DFT results

Crystal & Space group & System & Method & Result \\
\hline
Mg2Pb4Se5Te & P-3m1 & +2.4% biaxial strain in the (11-20) plane, other dimensions held & HSE06 hybrid DFT & calculated lowest direct band-gap energy E_dir 1.046 eV; directionally averaged hole effective mass (harmonic mean) 0.189 m0; strain energy per atom 11.30 meV/atom; average in-plane stress (tensile positive) 2.581 GPa \\
MgCd3O & Pm-3m & - & DFT (PBEsol) & density of states within about 0.2 eV of the Fermi energy 0.389 states/eV per atom; VRH shear modulus G 7.31 GPa; VRH-averaged elastic modulus E 21.14 GPa; elastic stiffness coefficient c11 71.01 GPa; elastic stiffness coefficient c12 63.17 GPa; elastic stiffness coefficient c44 11.07 GPa \\
SnRhTiLi & F-43m & - & r2SCAN meta-GGA & lowest Γ-point phonon frequency excluding acoustic modes (imaginary reported as negative) 184.8 cm⁻¹ \\
Ti7Ni6 & R-3m & +0.75% biaxial strain in the (0001) plane & r2SCAN meta-GGA & lattice parameter a 4.872 Å; length of lattice vector c 25.74 Å; volumetric mass density 6.468 g/cc; nearest-neighbor distance averaged over all atoms 2.512 Å; min. Ni–1NN distance 2.394 Å; largest Ni–ligand distance in the first coordination shell 2.967 Å \\
GaCd2LiTe4 & I-4 & - & HSE06 hybrid DFT & E_f -0.66 eV/atom \\
Au5Pt & P-62m & - & DFT (PBEsol) & V/N 16.7 Å3/atom \\
NaCaYF6 & P3 & - & PET-MAD-S 1.6 (machine-learned potential) & bulk modulus B 88 GPa \\
BiSc8SbTe6 & Fmm2 & -1% uniaxial strain along [010] & DFT (PBEsol) & V/N 25.0 Å3/atom \\